First-principles data

Within LDA, a (11-20)-oriented surface of ordered Mg0.5Hg0.5Te [R3m] (4.6 Å film) is found to have an ionisation energy of 5.7 eV.
A free-standing 2D crystal of HfSnS4 was studied in GGA-PBEsol, where its ionisation energy equals 6.5 eV.
Within GGA-PBE, the (010) surface of Ge2BiSbTe5 [Cm] (6.2 Å film) is found to have an ionisation energy of 4.6 eV.
A (010)-oriented surface of In2AlPAs2 [Cm] (4.1 Å film) was studied in PBE+D3(BJ), where its ionisation energy equals 5.3 eV.
When GaSe (phase not stated) is measured, the ionisation energy is 5.4 eV. A free-standing 2D crystal of δ-gallium selenide (3 layers) was studied in r2SCAN+D3(BJ), where its ionisation energy equals 5.6 eV.
Within GGA-PBEsol, a (11-20)-oriented surface of Cd2AsCl [P3m1] (6.7 Å film) is found to have an ionisation energy of 5.3 eV.
Within GGA-PBEsol, a (110)-oriented surface of zinc-blende Sn0.5Ge0.5 (8.6 Å film, hydrogen-capped) is found to have an ionisation energy of 4.5 eV.
Within GGA-PBE, a (11-20)-oriented surface of MgCdZnTe3 [P3m1] (4.5 Å film) is found to have an ionisation energy of 5.6 eV.